Calculated properties

## In2PdSr2 (0 0 1) in C2/m, No. 12, 11.0 Å film
r2SCAN results
remark: doubtful
density of electronic states g(E) within roughly 0.2 eV on either side of the Fermi level: 0.695 states/eV per atom

## SnMgP in R-3m, No. 166
r2SCAN results
density of electronic states g(E) within roughly 0.2 eV on either side of the Fermi level: 0.014 states/eV per atom

## NiIr2Ca2 (1 0 0) in Immm, No. 71, 6.5 Å film
v2-sregTM results
remark: doubtful
density of electronic states g(E) within roughly 0.2 eV on either side of the Fermi level: 0.981 states/eV per atom

## ordered PdIn0.5Al0.5, (110) surface slab, about 9 Å thick, with Hf for the outermost Al
HSE06 results
density of electronic states g(E) within roughly 0.2 eV on either side of the Fermi level: 0.441 states/eV per atom

## Ta2TiGe2 (1 0 0) in P4/mbm, No. 127, 6.7 Å film
PBEsol results
density of electronic states g(E) within roughly 0.2 eV on either side of the Fermi level: 1.104 states/eV per atom

## RuU2C2 (0 0 1) in I4/mmm, No. 139, 12.3 Å film
r2SCAN results
density of electronic states g(E) within roughly 0.2 eV on either side of the Fermi level: 0.757 states/eV per atom
highest spin magnetic moment among all atomic sites: 1.120 μB

## Al3IrLa, (100) surface slab, about 9 Å thick, with In for the outermost Al
r2SCAN results
remark: doubtful
density of electronic states g(E) within roughly 0.2 eV on either side of the Fermi level: 0.671 states/eV per atom

## PbCdCa (10-10) in P-62m, No. 189, 6.7 Å film
r2SCAN results
remark: doubtful
density of electronic states g(E) within roughly 0.2 eV on either side of the Fermi level: 0.622 states/eV per atom

## SnSc2N, (11-20) surface slab, about 10 Å thick (on the ordered crystal's own axes)
HSEsol results
density of electronic states g(E) within roughly 0.2 eV on either side of the Fermi level: 0.355 states/eV per atom

## Ga2CuPdCa (1 0 0) in I-4m2, No. 119, 6.4 Å film
PBEsol results
remark: doubtful
density of electronic states g(E) within roughly 0.2 eV on either side of the Fermi level: 0.511 states/eV per atom

## ordered InP0.4Sb0.6 (0 1 0) in Immm, No. 71, 8.7 Å film
HSE06 results
density of electronic states g(E) within roughly 0.2 eV on either side of the Fermi level: 0.482 states/eV per atom

## VMn2S4 in C2/m, No. 12
HSE06 results
density of electronic states g(E) within roughly 0.2 eV on either side of the Fermi level: 0.232 states/eV per atom
spin polarisation near the Fermi level: 86.63 %
highest spin magnetic moment among all atomic sites: 3.751 μB

## La2MgN2 (1 1 0) in I4/mmm, No. 139, 10.6 Å film
r²SCAN+SOC results
density of electronic states g(E) within roughly 0.2 eV on either side of the Fermi level: 0.368 states/eV per atom

## NiNbGe (0 0 1) in I4/mmm, No. 139, 6.4 Å film
r2SCAN results
density of electronic states g(E) within roughly 0.2 eV on either side of the Fermi level: 0.532 states/eV per atom

## Cu5NiRu2 (11-20) in P3m1, No. 156, 5.1 Å film
HISS results
density of electronic states g(E) within roughly 0.2 eV on either side of the Fermi level: 0.347 states/eV per atom

## Pt2TiScCa (1 0 0) in I-4m2, No. 119, 13.1 Å film
PBEsol results
density of electronic states g(E) within roughly 0.2 eV on either side of the Fermi level: 1.018 states/eV per atom

## GaZnCa6 (1 0 0) in I4/mmm, No. 139, 13.1 Å film
SG4 results
density of electronic states g(E) within roughly 0.2 eV on either side of the Fermi level: 0.946 states/eV per atom

## RhTaP (0 1 0) in Pnma, No. 62, 5.6 Å film
r2SCAN results
density of electronic states g(E) within roughly 0.2 eV on either side of the Fermi level: 0.642 states/eV per atom

## ScSmSi (1 0 0) in I4/mmm, No. 139, 8.5 Å film
PBEsol results
density of electronic states g(E) within roughly 0.2 eV on either side of the Fermi level: 3.638 states/eV per atom
spin polarisation near the Fermi level: 89.27 %
highest spin magnetic moment among all atomic sites: 5.713 μB

## Ni2Pt2CoMn (0 0 1) in P2/m, No. 10, 6.3 Å film
PBEsol results
density of electronic states g(E) within roughly 0.2 eV on either side of the Fermi level: 0.937 states/eV per atom
spin polarisation near the Fermi level: -12.98 %
highest spin magnetic moment among all atomic sites: 3.391 μB

## In5Bi in R32, (10-10) surface, 9.9 Å film
r2SCAN results
remark: doubtful: the cells may differ in a second way, such as a distortion that only some of them made, so their differences needn't come from the stated change
density of electronic states g(E) within roughly 0.2 eV on either side of the Fermi level: 0.344 states/eV per atom

## Mo2TaTi in Cmcm, No. 63
SOGGA results
density of electronic states g(E) within roughly 0.2 eV on either side of the Fermi level: 1.270 states/eV per atom

## V5Ge in Cmmm, (010) surface, 6.1 Å film
r²SCAN-L results
density of electronic states g(E) within roughly 0.2 eV on either side of the Fermi level: 1.701 states/eV per atom

## TaMoAs2 in P-3m1
HISS+SOC results
density of electronic states g(E) within roughly 0.2 eV on either side of the Fermi level: 0.358 states/eV per atom
average electron speed at the Fermi level: 5.527 10⁵ m/s